formula, space group, case, experimental value, functional, remark, result
Mg₂ScCr₃Se₈, No. 166, -, -, r2SCAN and PBEsol+U, -, highest polar longitudinal optical phonon frequency 310 cm⁻¹
zircon-type NdVO₄, -, -, "highest zone-centre phonon = 871 cm⁻¹ (zircon, single crystal, 298 K, A1g, highest Raman-active mode)", DFT (r2SCAN), without LO-TO splitting, highest Γ-point phonon frequency 898 cm⁻¹
Y₄Al₄O₁₁, No. 6, -, -, DFT (r2SCAN), -, low-frequency dielectric constant 19.3
La₂HfSe₅, No. 62, -, -, DFT (r2SCAN), -, average longitudinal optical (LO) phonon energy 23 meV
Na₂HgO₂, No. 139, valence-band holes, -, r2SCAN with spin–orbit coupling, -, peak τ-scaled power factor σS²/τ at 300 K 22 ×10¹⁰ W/(m K² s); peak τ-scaled power factor σS²/τ at 600 K 40 ×10¹⁰ W/(m K² s); peak τ-scaled power factor σS²/τ at 900 K 47 ×10¹⁰ W/(m K² s)
Ba₃Dy₄O₉, No. 155, -, -, DFT (r2SCAN), without LO-TO splitting, highest Γ-point phonon frequency 671 cm⁻¹
Y₂CuAuO₄, No. 187, at 600 K, -, DFT (r2SCAN), -, "κL,a 4.8 W/(m K); lattice thermal conductivity κl in the b direction 4.8 W/(m K); c-axis lattice thermal conductivity 4.7 W/(m K)"
Sr₂B₂O₅, No. 14, -, -, DFT (r2SCAN), -, root-mean-square displacement of Sr along one axis at 298 K 0.088 angstrom; root-mean-square displacement of B along one axis at 298 K 0.087 angstrom; root-mean-square displacement of O along one axis at 298 K 0.104 angstrom
Y₃MgO, No. 221, -, -, DFT (r2SCAN), -, highest phonon frequency ω_max 355 cm⁻¹; average phonon frequency ⟨ω⟩ 186 cm⁻¹; θD (from mean phonon frequency) 357 K; largest frequency gap in the phonon band structure 79 cm⁻¹; zero-point energy 34.6 meV atom⁻¹; specific heat at constant volume at 298 K 0.376 J/(g K)
CuCoO₂ delafossite, -, at 600 K, -, r2SCAN+U, -, 50% thermal conductivity accumulation frequency 152 cm⁻¹; 90% thermal conductivity accumulation frequency 304 cm⁻¹
MoSeS, P-6m2, -, -, r2SCAN+rVV10 and r2SCAN, signs depend on the cell's orientation, piezo coefficient d22 0.0 pC/N
Ga(NH₃)F₃, No. 39, -, -, r2SCAN+rVV10 and r2SCAN, -, average electronic dielectric constant 2.29